compound, space group, method, result
Pd8 Pt1 Sb2, #71, DFT-r2SCAN, electric field gradient V_zz at Sb -1.20 ×10²¹ V/m²; EFG asymmetry (Sb) 0.90; unsigned quadrupole coupling constant (QCC) of Sb 15.8 MHz; highest NQR transition frequency for Sb 4.24 MHz
Cd1 Ge2 O7 Ra2, #113, DFT-r2SCAN, theoretical energy band gap 3.23 eV
Gd2 O12 S3, #167, DFT-r2SCAN, minimum sulfur–oxygen bond distance d_min 1.47 Å; minimum gadolinium–oxygen bond distance d_min 2.27 Å
Ag1 Cd2 F8 Zn1, #2, DFT-r2SCAN, electron effective mass m_n* (density of states) 15 m0; conduction-band effective DOS at room temperature 1.4e+21 cm⁻³; CB1–CB2 separation within the CBM spin channel 2.06 eV; effective hole mass 4.9 m0; DOS effective mass m*_DOS (holes) 9.0 m0; valence band effective density of states N_v at room temperature 6.8e+20 cm⁻³